DFT results

Task: estimate the DFT-PBEsol result for Cd1 Ge2 O6 Zn1 in #146.
Answer: mean electron mass 0.21 m_e

Q: What does DFT-PBE give for berlinite AlPO4 in P3121?
A: The mean electron mass is 0.51 m_e.

Q: What does DFT-PBEsol give for Ge1 Hf1 O8 Si2 in #6 (+3% biaxial strain in the (010) plane, other dimensions held)?
A: The mean electron mass is 0.47 m_e.

Task: estimate the DFT-r2SCAN result for Br2 Cd1 Cl4 Cs2 Sn1 in #139.
Answer: mean electron mass 0.30 m_e